Th3Be2Si3H (P-62m) was studied in DFT-r2SCAN, where its density ρ equals 7.59 g/cm^3, its energy relative to competing phases equals 51 meV atom⁻¹, its E_coh per atom equals 5.28 eV atom⁻¹ and its density of states at the Fermi level equals 0.37 per eV per atom. NaZnAs (No. 29) (start: r²SCAN) was studied in GW (G0W0@r2SCAN), where its calculated bandgap equals 1.57 eV. MgTiN₂ (No. 59) was studied in DFT-HSE06, where its calculated direct gap Eg^dir equals 1.64 eV. GeBr2 (Pmn21) was studied in DFT-HSE06, where its calculated direct gap Eg^dir equals 2.57 eV. Within DFT-r2SCAN, Th2CH3 (R-3m) is found to have a total magnetic moment per atom of 0.00 μB/atom. LiGaGeSe₄ (No. 82) was studied in DFT-r2SCAN, where its total magnetic moment per atom equals 0.00 μB/atom. Within DFT-r2SCAN, AgReO4 (I41/a) is found to have a r2SCAN high-frequency relative permittivity of 4.52. Within DFT-r2SCAN, Zr₂TiSb (No. 82) is found to have a density ρ of 6.72 g/cm^3, an energy relative to competing phases of 69 meV atom⁻¹, an E_coh per atom of 5.15 eV atom⁻¹ and a density of states at the Fermi level of 0.66 per eV per atom. Within r2SCAN+rVV10, RaSeCl6 (R-3m) is found to have a volume of 26.9 Å^3/atom. Within time-dependent r2SCAN, TcIr₄PtBe₄ (No. 123) is found to have an energy loss at the strongest EEL peak by time-dependent density functional theory of 28.6 eV. CsLa₂Te₃ (No. 160) was studied in DFT-r2SCAN, where its total magnetic moment per atom equals 0.00 μB/atom. Within DFT-r2SCAN, NaB₂AsO₆ (No. 43) is found to have a volume of 10.7 Å^3/atom. YScS₃ (No. 161) was studied in r2SCAN+rVV10, where its calculated direct gap Eg^dir equals 2.45 eV. Rb₂AgSbCl₆ (No. 225) was studied in r2SCAN+rVV10, where its density ρ equals 3.48 g/cm^3 and its E_coh per atom equals 3.07 eV atom⁻¹. strontium metaborate (SrB₂O₄) (No. 60) was studied in DFT-r2SCAN, where its optical permittivity ε_opt equals 2.67. zirconium thallium carbide MAX phase was studied in DFT-r2SCAN, where its formation energy per atom equals -0.75 eV atom⁻¹.